First-principles data

PBEsol + a Boltzmann size-effect model gives Sn4Ni3 (C2/m) (monocrystalline, zero surface specularity, mean over crystallographic orientations) (remark: not checked against measurements; its bulk resistivity comes from a calculation that missed its lab check) a ρ_film (5 nm, 295 K) of 30.0 micro-ohm cm, a ρ_film (10 nm, 295 K) of 22.3 micro-ohm cm, a ρ_film (20 nm, 295 K) of 18.1 micro-ohm cm and a ρ_film (50 nm, 295 K) of 15.6 micro-ohm cm.

r2SCAN + a Boltzmann size-effect model predicts that alpha-WB (I41/amd) ((001) surface orientation, in-plane transport direction orthogonal to [100], no grain boundaries, purely diffuse surface scattering) (remark: not checked against measurements; its bulk resistivity comes from a calculation that missed its lab check) has a ρ_film (5 nm, 295 K) of 20.1 micro-ohm cm, a ρ_film (10 nm, 295 K) of 16.8 micro-ohm cm and a ρ_film (20 nm, 295 K) of 14.9 micro-ohm cm.

r2SCAN + a Boltzmann size-effect model gives AlLuSi (Cmcm) ((101) surface orientation, in-plane transport direction orthogonal to [10-1], no grain boundaries, purely diffuse surface scattering) (remark: not checked against measurements; its bulk resistivity comes from a calculation that missed its lab check) a ρ_film (5 nm, 295 K) of 65.7 micro-ohm cm, a ρ_film (10 nm, 295 K) of 46.1 micro-ohm cm and a ρ_film (20 nm, 295 K) of 35.6 micro-ohm cm.

r2SCAN + a Boltzmann size-effect model gives In4NiCa (Cmcm) ((100) surface orientation, in-plane transport direction orthogonal to [001], no grain boundaries, purely diffuse surface scattering) (remark: not checked against measurements; its bulk resistivity comes from a calculation that missed its lab check) a ρ_film (5 nm, 295 K) of 41.6 micro-ohm cm, a ρ_film (10 nm, 295 K) of 31.9 micro-ohm cm and a ρ_film (20 nm, 295 K) of 26.5 micro-ohm cm.